{"compound": "Ta2Nb3", "space_group": "Fmmm", "method": "TM", "average DOS within approximately ±0.2 eV of the Fermi level [states/eV per atom]": 1.443}
{"compound": "MgAg2Zn", "space_group": "P4/mmm, No. 123", "method": "WC", "average DOS within approximately ±0.2 eV of the Fermi level [states/eV per atom]": 0.261}
{"compound": "B1 CdSe", "system": "+2% (001) biaxial strain, out-of-plane dimension fixed", "method": "optB88-vdW", "average DOS within approximately ±0.2 eV of the Fermi level [states/eV per atom]": 0.367, "⟨vF⟩ [10⁵ m/s]": 3.740, "strain-induced change in total energy [meV/atom]": 7.788, "average in-plane normal stress (+ tensile, − compressive) [GPa]": 2.587}
{"compound": "NiZnGe", "space_group": "P4/nmm, No. 129", "method": "r2SCAN+rVV10", "average DOS within approximately ±0.2 eV of the Fermi level [states/eV per atom]": 0.515}
{"compound": "L12 Ni3Sn", "space_group": "Pm-3m, No. 221", "system": "ε_[001] = +1.6%, uniaxial", "method": "SCAN+rVV10", "average DOS within approximately ±0.2 eV of the Fermi level [states/eV per atom]": 0.652, "⟨vF⟩ [10⁵ m/s]": 1.523, "strain-induced change in total energy [meV/atom]": 1.355, "uniaxial stress (tension positive) [GPa]": 2.337}
{"compound": "Ta2NbSi2", "space_group": "P4/mbm, No. 127", "method": "PBEsol+SOC", "average DOS within approximately ±0.2 eV of the Fermi level [states/eV per atom]": 0.606}
{"compound": "Co2Zn2Si", "space_group": "P-3m1", "system": "on the lattice of Co2Al2Si", "method": "DFT-LDA", "average DOS within approximately ±0.2 eV of the Fermi level [states/eV per atom]": 0.561}
{"compound": "TiPtPd", "space_group": "P4/nmm, No. 129", "method": "HSE12s", "average DOS within approximately ±0.2 eV of the Fermi level [states/eV per atom]": 0.414}